Computed values

formula	space group	system	theory	surface energy per unit area [J m-2]
Zr4O5N2	#108	(111) facet	r2SCAN	1.2